CuAu-ordered InGaP2 (P-4m2, tetragonal) / DFT (PBE) / alloy formation enthalpy from the F-43m parent compounds InP and GaP: 20.50 meV/atom